Simulation summary

(130) anti-post-perovskite V<sub>3</sub>PN surface / PET-MAD, on structures that it relaxed and DFT didn't (remark: on (130), nearest to V) / N<sub>2</sub> dissociation barrier starting from the gas-phase molecule, with energies and relaxed structures from a machine-learned interatomic potential: 0.72 eV / MLIP activation barrier E<sub>a</sub> for dissociation of adsorbed N<sub>2</sub> at MLIP-optimized geometries: 1.28 eV / transition-state energy E<sub>TS</sub> for dissociative adsorption of N<sub>2</sub> (ML force field for both relaxation and energies): 0.72 eV / dissociative adsorption energy of N<sub>2</sub> with fragments on neighboring sites, relaxed and evaluated with a machine-learned potential: -0.18 eV
(111) AuBe5-type ZrNi<sub>5</sub> surface / PET-MAD, on structures that it relaxed and DFT didn't (remark: on the second side of (111), nearest to Ni) / N<sub>2</sub> dissociation barrier starting from the gas-phase molecule, with energies and relaxed structures from a machine-learned interatomic potential: 0.62 eV / MLIP activation barrier E<sub>a</sub> for dissociation of adsorbed N<sub>2</sub> at MLIP-optimized geometries: 1.47 eV / transition-state energy E<sub>TS</sub> for dissociative adsorption of N<sub>2</sub> (ML force field for both relaxation and energies): 0.62 eV / dissociative adsorption energy of N<sub>2</sub> with fragments on neighboring sites, relaxed and evaluated with a machine-learned potential: -0.77 eV
(110) CsCl-type ZrRu surface / PET-MAD, on structures that it relaxed and DFT didn't (remark: on (110), with the saddle 0.52 eV below the gas) / N<sub>2</sub> dissociation barrier starting from the gas-phase molecule, with energies and relaxed structures from a machine-learned interatomic potential: 0.00 eV
(001) La<sub>2</sub>Sc<sub>2</sub>Sn<sub>2</sub>C surface (I4/mmm) / PET-MAD, on structures that it relaxed and DFT didn't (remark: on (001), nearest to Sn) / N<sub>2</sub> dissociation barrier starting from the gas-phase molecule, with energies and relaxed structures from a machine-learned interatomic potential: 2.20 eV / MLIP activation barrier E<sub>a</sub> for dissociation of adsorbed N<sub>2</sub> at MLIP-optimized geometries: 2.29 eV / transition-state energy E<sub>TS</sub> for dissociative adsorption of N<sub>2</sub> (ML force field for both relaxation and energies): 2.20 eV
(001) LaZrAs surface (I4/mmm) / PET-MAD (on structures that it relaxed, not DFT) / N<sub>2</sub> dissociation barrier starting from the gas-phase molecule, with energies and relaxed structures from a machine-learned interatomic potential: 1.89 eV / MLIP activation barrier E<sub>a</sub> for dissociation of adsorbed N<sub>2</sub> at MLIP-optimized geometries: 2.71 eV
(111) CaIr<sub>2</sub>B<sub>2</sub> surface (Fddd) / PET-MAD, on structures that it relaxed and DFT didn't (remark: on (111), nearest to B) / N<sub>2</sub> dissociation barrier starting from the gas-phase molecule, with energies and relaxed structures from a machine-learned interatomic potential: 1.37 eV / MLIP activation barrier E<sub>a</sub> for dissociation of adsorbed N<sub>2</sub> at MLIP-optimized geometries: 1.92 eV / transition-state energy E<sub>TS</sub> for dissociative adsorption of N<sub>2</sub> (ML force field for both relaxation and energies): 1.37 eV / dissociative adsorption energy of N<sub>2</sub> with fragments on neighboring sites, relaxed and evaluated with a machine-learned potential: -0.87 eV
(112) CaPtSi surface (I4<sub>1</sub>md) / PET-MAD (on structures that it relaxed, not DFT) / N<sub>2</sub> dissociation barrier starting from the gas-phase molecule, with energies and relaxed structures from a machine-learned interatomic potential: 1.70 eV / MLIP activation barrier E<sub>a</sub> for dissociation of adsorbed N<sub>2</sub> at MLIP-optimized geometries: 1.89 eV
(10-10) ThNi<sub>5</sub> surface (P6/mmm) / PET-MAD (on structures that it relaxed, not DFT) / N<sub>2</sub> dissociation barrier starting from the gas-phase molecule, with energies and relaxed structures from a machine-learned interatomic potential: 0.32 eV / MLIP activation barrier E<sub>a</sub> for dissociation of adsorbed N<sub>2</sub> at MLIP-optimized geometries: 1.59 eV
(11-21) LaRhPb surface (P-62m) / PET-MAD, on structures that it relaxed and DFT didn't (remark: on the LaRh side of (11−21), nearest to Rh) / N<sub>2</sub> dissociation barrier starting from the gas-phase molecule, with energies and relaxed structures from a machine-learned interatomic potential: 1.21 eV / dissociative adsorption energy of N<sub>2</sub> with fragments on neighboring sites, relaxed and evaluated with a machine-learned potential: -0.78 eV
(101) ThRhSb<sub>2</sub> surface (P4/nmm) / PET-MAD, on structures that it relaxed and DFT didn't (remark: on (101), nearest to Rh and Sb) / N<sub>2</sub> dissociation barrier starting from the gas-phase molecule, with energies and relaxed structures from a machine-learned interatomic potential: 0.81 eV / MLIP activation barrier E<sub>a</sub> for dissociation of adsorbed N<sub>2</sub> at MLIP-optimized geometries: 1.47 eV / transition-state energy E<sub>TS</sub> for dissociative adsorption of N<sub>2</sub> (ML force field for both relaxation and energies): 0.81 eV
W4TcP5 (Cm), (001) surface / PET-MAD, on structures that it relaxed and DFT didn't (remark: on the TcP side of (001), nearest to Tc) / N<sub>2</sub> dissociation barrier starting from the gas-phase molecule, with energies and relaxed structures from a machine-learned interatomic potential: 1.58 eV / MLIP activation barrier E<sub>a</sub> for dissociation of adsorbed N<sub>2</sub> at MLIP-optimized geometries: 2.57 eV / transition-state energy E<sub>TS</sub> for dissociative adsorption of N<sub>2</sub> (ML force field for both relaxation and energies): 1.58 eV / dissociative adsorption energy of N<sub>2</sub> with fragments on neighboring sites, relaxed and evaluated with a machine-learned potential: 0.32 eV
(10-12) LaCuPb surface (P6<sub>3</sub>mc) / PET-MAD, on structures that it relaxed and DFT didn't (remark: on the Cu side of (10−12), nearest to Cu) / N<sub>2</sub> dissociation barrier starting from the gas-phase molecule, with energies and relaxed structures from a machine-learned interatomic potential: 0.13 eV / MLIP activation barrier E<sub>a</sub> for dissociation of adsorbed N<sub>2</sub> at MLIP-optimized geometries: 1.17 eV / transition-state energy E<sub>TS</sub> for dissociative adsorption of N<sub>2</sub> (ML force field for both relaxation and energies): 0.13 eV / dissociative adsorption energy of N<sub>2</sub> with fragments on neighboring sites, relaxed and evaluated with a machine-learned potential: -0.99 eV
(10-10) NaTc<sub>3</sub>Rh<sub>3</sub>P<sub>4</sub> surface (P-6m2) / PET-MAD (on structures that it relaxed, not DFT) / N<sub>2</sub> dissociation barrier starting from the gas-phase molecule, with energies and relaxed structures from a machine-learned interatomic potential: 1.83 eV / MLIP activation barrier E<sub>a</sub> for dissociation of adsorbed N<sub>2</sub> at MLIP-optimized geometries: 2.68 eV
(20-21) SrRu<sub>6</sub>P<sub>4</sub> surface (P-6m2) / PET-MAD (on structures that it relaxed, not DFT) / N<sub>2</sub> dissociation barrier starting from the gas-phase molecule, with energies and relaxed structures from a machine-learned interatomic potential: 0.00 eV / MLIP activation barrier E<sub>a</sub> for dissociation of adsorbed N<sub>2</sub> at MLIP-optimized geometries: 1.03 eV
Re2RuOs2 (Ama2), (100) surface / PET-MAD, on structures that it relaxed and DFT didn't (remark: on (100), nearest to Re) / N<sub>2</sub> dissociation barrier starting from the gas-phase molecule, with energies and relaxed structures from a machine-learned interatomic potential: 0.55 eV / MLIP activation barrier E<sub>a</sub> for dissociation of adsorbed N<sub>2</sub> at MLIP-optimized geometries: 1.04 eV / transition-state energy E<sub>TS</sub> for dissociative adsorption of N<sub>2</sub> (ML force field for both relaxation and energies): 0.55 eV
(001) ThCr2Si2-type BaRh<sub>2</sub>As<sub>2</sub> surface / PET-MAD (on structures that it relaxed, not DFT) / N<sub>2</sub> dissociation barrier starting from the gas-phase molecule, with energies and relaxed structures from a machine-learned interatomic potential: 3.75 eV / MLIP activation barrier E<sub>a</sub> for dissociation of adsorbed N<sub>2</sub> at MLIP-optimized geometries: 4.13 eV